DFT results

formula, symmetry, method, computed G0W0+SOC direct band gap [eV], computed difference between the direct and fundamental band gaps (G0W0+SOC) [eV]
wurtzite BP, "P6₃mc, no. 186", G0W0 from r2SCAN, 3.80, 1.90
triclinic Mo₂NbLa₂TlO₁₂, "P1̄, no. 2", G0W0 from r2SCAN (with r2SCAN's spin-orbit coupling added), 5.04, 0.08
tetragonal ZnMgS₂, "P4̄m2, no. 115", G0W0 from r2SCAN (with r2SCAN's spin-orbit coupling added), 4.50, 0.00
trigonal Re₂CaO₈, "P3̄, no. 147", G0W0 from r2SCAN (with r2SCAN's spin-orbit coupling added), 7.37, 0.03
orthorhombic Ca₂GeTeO₇, "Imma, no. 74", G0W0 from r2SCAN (with r2SCAN's spin-orbit coupling added), 5.01, 0.44
orthorhombic MoYB₄, "Pbam, no. 55", G0W0 from r2SCAN (with r2SCAN's spin-orbit coupling added), 0.50, 0.10
MoSiN4, R3m, G0W0 from r2SCAN (with r2SCAN's spin-orbit coupling added), 2.46, 0.07
tetragonal Al₂BeC₂, "I4̄2d, no. 122", G0W0 from r2SCAN, 1.70, 0.00
triclinic CsSbO₅H₄, "P1̄, no. 2", G0W0 from r2SCAN (with r2SCAN's spin-orbit coupling added), 6.75, 0.05
wurtzite-derived Mg₂SbN₃, -, G0W0 from r2SCAN (with r2SCAN's spin-orbit coupling added), 3.08, 0.00
tetragonal Be₃MgTe₄, "P4̄m2, no. 115", G0W0 from r2SCAN (with r2SCAN's spin-orbit coupling added), 3.07, 0.00
rhombohedral PO₂, "R3m, no. 160", G0W0 from r2SCAN, 8.59, 0.00
rhombohedral Mg₂Ca₃O₂N₂, "R3̄m, no. 166", G0W0 from r2SCAN, 4.55, 0.00
Mo2SiSe2S4, Pc, G0W0 from r2SCAN (with r2SCAN's spin-orbit coupling added), 2.00, 0.00
orthorhombic CdGeS, "Imm2, no. 44", G0W0 from r2SCAN (with r2SCAN's spin-orbit coupling added), 0.81, 0.00
tetragonal In₂HgTe₄, "P4̄2m, no. 111", G0W0 from r2SCAN (with r2SCAN's spin-orbit coupling added), 1.30, 0.00
orthorhombic AlInMgS₄, "Imma, no. 74", G0W0 from r2SCAN (with r2SCAN's spin-orbit coupling added), 2.65, 0.00
trigonal BSO₄F, "P3, no. 143", G0W0 from r2SCAN, 11.56, 0.23
hexagonal AlB₃O₆, "P6₃/m, no. 176", G0W0 from r2SCAN, 9.89, 0.00
chalcopyrite MgSiN₂, -, G0W0 from r2SCAN, 5.75, 0.23
monoclinic ScPSe₄, "P2₁, no. 4", G0W0 from r2SCAN (with r2SCAN's spin-orbit coupling added), 2.64, 0.04
rhombohedral ScAgSe₂, "R3m, no. 160", G0W0 from r2SCAN (with r2SCAN's spin-orbit coupling added), 2.59, 0.69
Na2Pb3Cl8, C2/m, G0W0 from r2SCAN (with r2SCAN's spin-orbit coupling added), 5.07, 0.00
tetragonal Hg₅Ag₂GeS₈, "I4̄m2, no. 119", G0W0 from r2SCAN (with r2SCAN's spin-orbit coupling added), 0.53, 0.00